Computed values

- Ba2CuTeO6 (C2/m): r2SCAN magnetic moment per atom 0.00 Bohr magnetons per atom
- Mn2Os (Pnma): r2SCAN magnetic moment per atom 0.00 Bohr magnetons per atom
- Mn(OH)3 (P1): r2SCAN+U+rVV10 magnetic moment per atom 0.57 Bohr magnetons per atom
- NaSb3O8 (P-62m): r2SCAN magnetic moment per atom 0.00 Bohr magnetons per atom